DFT results

HfPtSi (space group Pnma), (001) surface, 18.7 Å film by optB86b-vdW (remark: doubtful: it includes the strain energy of another functional's geometry) => surface energy σ 2.65 J m-2
TiTaSi<sub>4</sub>(100) surface (space group Pmma, no. 51), 7.1 Å thick film by PW91 (remark: doubtful: it includes the strain energy of another functional's geometry) => surface energy σ 1.39 J m-2